the AsH(CF3) + H⁺ + 2e⁻ channel in the electron ionization of gas-phase AsH2(CF3) was studied in PBE0-D3(BJ)//ωB97X-D3(BJ) (remark: not checked against measurements), where its 0 K thermochemical threshold energy equals 16.68 eV. Within B2GP-PLYP-D3(BJ)//ωB97X-D3(BJ), the gas-phase dissociative ionization e⁻ + BH2(iPr) → BH2 + iPr⁺ + 2 e⁻ (remark: not checked against measurements) is found to have a 0 K thermochemical threshold energy of 11.40 eV. Within r2SCAN-D4//ωB97X-D3(BJ), the gas-phase dissociative ionization e⁻ + EtC≡CEt → CH3CH2CCCH2⁺ + CH3 + 2 e⁻ (parent molecule: 3-hexyne) is found to have a 0 K thermochemical threshold energy of 10.59 eV. Within ωB97M-V//ωB97X-D3(BJ), the gas-phase dissociative ionization e⁻ + GeEt3Cl → GeEt2Cl + C2H5⁺ + 2 e⁻ (remark: not checked against measurements) is found to have a 0 K thermochemical threshold energy of 11.24 eV. Within CCSD(T)//ωB97X-D3(BJ), the ScHCl + Cl⁺ + 2e⁻ channel in the electron ionization of gas-phase ScHCl2 (remark: not checked against measurements) is found to have a 0 K thermochemical threshold energy of 18.25 eV. Within r2SCAN-D4//ωB97X-D3(BJ), the gas-phase ion-pair formation e⁻ + Ru(MeCp)(NH2) → Ru(MeCp)⁺ + NH2⁻ + e⁻ (remark: not checked against measurements) is found to have a 0 K thermochemical threshold energy of 9.02 eV. the H⁻ + BH(NCO)⁺ ion-pair channel of gas-phase BH2(NCO) under electron impact was studied in PBE0-D3(BJ)//ωB97X-D3(BJ) (remark: not checked against measurements), where its 0 K thermochemical threshold energy equals 10.70 eV. Within r2SCAN-D4//ωB97X-D3(BJ), the gas-phase dissociative ionization e⁻ + CdBr2 → CdBr⁺ + Br + 2 e⁻ (remark: not checked against measurements) is found to have a 0 K thermochemical threshold energy of 11.98 eV. the loss of Cl⁻ from ZnCl2(PH3) on gas-phase electron attachment to leave neutral ZnCl(PH3) was studied in B2GP-PLYP-D3(BJ)//ωB97X-D3(BJ) (remark: not checked against measurements), where its 0 K thermochemical threshold energy equals 0.99 eV. the gas-phase EI fragmentation MoS3 + e⁻ → [MoS2]⁺ + S + 2e⁻ was studied in r2SCAN-D4//ωB97X-D3(BJ) (remark: not checked against measurements; the double hybrid and the other functionals disagree), where its 0 K thermochemical threshold energy equals 12.49 eV. Within ωB97M-V//ωB97X-D3(BJ), the gas-phase ion-pair formation e⁻ + Al(iBu)2 → Al(iBu)⁺ + iBu⁻ + e⁻ (remark: not checked against measurements) is found to have a 0 K thermochemical threshold energy of 8.77 eV. Within ωB97M-V//ωB97X-D3(BJ), dissociative electron ionisation of isolated CrS3 to CrS2⁺ + S + 2e⁻ (cation rearranged) (remark: not checked against measurements; unsure, as CCSD(T) disagrees; spin-contaminated) is found to have a 0 K thermochemical threshold energy of 9.20 eV. the gas-phase dissociative electron attachment e⁻ + GaCl(NEt2) → GaCl⁻ + NEt2 was studied in ωB97M-V//ωB97X-D3(BJ) (remark: not checked against measurements), where its 0 K thermochemical threshold energy equals 0.57 eV. the gas-phase dissociative ionization e⁻ + Ni(CO)2(SMe2) → Ni(CO)2 + Me2S⁺ + 2 e⁻ was studied in ωB97M-V//ωB97X-D3(BJ) (remark: not checked against measurements), where its 0 K thermochemical threshold energy equals 9.63 eV. Within B2GP-PLYP-D3(BJ)//ωB97X-D3(BJ), the gas-phase ion-pair formation e⁻ + C2H5I → CH2I⁺ + CH3⁻ + e⁻ (parent molecule: iodoethane) (remark: not checked against measurements) is found to have a 0 K thermochemical threshold energy of 12.08 eV. the gas-phase ion-pair formation e⁻ + Ru(allyl)Cl(CO) → Ru(allyl)(CO)⁺ + Cl⁻ + e⁻ was studied in PBE0-D3(BJ)//ωB97X-D3(BJ) (remark: not checked against measurements), where its 0 K thermochemical threshold energy equals 7.46 eV. the gas-phase EI fragmentation pathway AlCl3(AsH3) + e⁻ → [AlCl3]⁺ + AsH3 + 2e⁻ was studied in B2GP-PLYP-D3(BJ)//ωB97X-D3(BJ) (remark: not checked against measurements), where its 0 K thermochemical threshold energy equals 12.09 eV. the F⁻ + OsF5⁺ ion-pair channel of gas-phase OsF6 under electron impact was studied in ωB97M-V//ωB97X-D3(BJ) (remark: not checked against measurements), where its 0 K thermochemical threshold energy equals 11.22 eV. Within ωB97M-V//ωB97X-D3(BJ), the gas-phase EI fragmentation pathway MoO2Cl(NH2) + e⁻ → [MoO2Cl]⁺ + NH2 + 2e⁻ (remark: not checked against measurements) is found to have a 0 K thermochemical threshold energy of 13.29 eV. the gas-phase dissociative electron attachment e⁻ + MoO(OMe)2 → MoO(OMe) + OCH3⁻ was studied in PBE0-D3(BJ)//ωB97X-D3(BJ) (remark: not checked against measurements; a ground state's spin is unsure), where its 0 K thermochemical threshold energy equals 2.19 eV. the gas-phase dissociative ionization e⁻ + Ta(NEt)F3 → TaF3⁺ + NEt + 2 e⁻ was studied in B2GP-PLYP-D3(BJ)//ωB97X-D3(BJ) (remark: not checked against measurements), where its 0 K thermochemical threshold energy equals 14.22 eV. Within r2SCAN-D4//ωB97X-D3(BJ), the gas-phase dissociative ionization e⁻ + Al(OMe) → Al⁺ + OCH3 + 2 e⁻ (remark: not checked against measurements) is found to have a 0 K thermochemical threshold energy of 10.96 eV. the gas-phase dissociative electron attachment e⁻ + SnMeI2 → SnI2⁻ + CH3 was studied in ωB97M-V//ωB97X-D3(BJ) (remark: not checked against measurements), where its 0 K thermochemical threshold energy equals -0.80 eV. the Br⁻ + CCl2Br⁺ ion-pair channel of gas-phase CCl2Br2 under electron impact was studied in B2GP-PLYP-D3(BJ)//ωB97X-D3(BJ) (remark: not checked against measurements), where its 0 K thermochemical threshold energy equals 6.88 eV. SnI(g) + e⁻ → Sn⁻(g) + I(g) was studied in PBE0-D3(BJ)//ωB97X-D3(BJ) (remark: not checked against measurements), where its 0 K thermochemical threshold energy equals 1.58 eV. the gas-phase dissociative electron attachment e⁻ + Si(vinyl)Cl → Si(vinyl)⁻ + Cl was studied in r2SCAN-D4//ωB97X-D3(BJ) (remark: not checked against measurements), where its 0 K thermochemical threshold energy equals 3.16 eV. the gas-phase EI fragmentation InFBr + e⁻ → [InF]⁺ + Br + 2e⁻ was studied in ωB97M-V//ωB97X-D3(BJ) (remark: not checked against measurements), where its 0 K thermochemical threshold energy equals 11.20 eV. the gas-phase ion-pair formation e⁻ + GaMeBr2 → GaBr2⁻ + CH3⁺ + e⁻ was studied in B2GP-PLYP-D3(BJ)//ωB97X-D3(BJ) (remark: not checked against measurements), where its 0 K thermochemical threshold energy equals 9.76 eV. Within B2GP-PLYP-D3(BJ)//ωB97X-D3(BJ), the loss of Cl⁻ from MoCl5 on gas-phase electron attachment to leave neutral MoCl4 (remark: not checked against measurements) is found to have a 0 K thermochemical threshold energy of -1.49 eV. the gas-phase dissociative electron attachment e⁻ + GaMe(PH3) → Ga(PH3)⁻ + CH3 was studied in r2SCAN-D4//ωB97X-D3(BJ) (remark: not checked against measurements), where its 0 K thermochemical threshold energy equals 1.75 eV. Within r2SCAN-D4//ωB97X-D3(BJ), the gas-phase dissociative electron attachment e⁻ + GaMe(NH3) → Ga(NH3)⁻ (as loosely held pieces) + CH3 (remark: not checked against measurements) is found to have a 0 K thermochemical threshold energy of 2.20 eV. the gas-phase dissociative ionization e⁻ + Ru(MeCp)H → Ru(MeCp)⁺ + H + 2 e⁻ was studied in ωB97M-V//ωB97X-D3(BJ) (remark: not checked against measurements), where its 0 K thermochemical threshold energy equals 8.76 eV.